Simulation summary

PtKAtO6 [P312] by r²SCAN -> distance to the convex hull 77 meV/atom, ρ 6.06 g/cm3, spin-orbit-corrected formation energy per atom -0.619 eV/atom
Th2NBr3 [C2/m] by r²SCAN+rVV10 -> conduction-band effective mass 3.00 m_e
Rh2Ni2La3As4 [P-3m1] by r²SCAN -> reflectance at a wavelength of 450 nm 40 %, reflectance at a wavelength of 550 nm 43 %, reflectance at a wavelength of 633 nm 45 %, reflectance at a wavelength of 650 nm 45 %
ordered Ba0.5Sr0.5Pd2Sn [P-6m2] by r²SCAN -> abs(C_Q) for Sr 50.5 MHz, highest pure quadrupole resonance frequency of strontium 8.42 MHz, Sn-site V_zz 15.9 ×10²¹ V/m², EFG asymmetry parameter η at the Sn site 0.00